| compound | symmetry | theory | electrons per atom (filled shells, C 2p) | band centre from the Fermi level (filled shells, C 2p) [eV] |
|---|---|---|---|---|
| Al3Mo2Nb4C3 | C2/c | r2SCAN meta-GGA | 3.1 | -5.06 |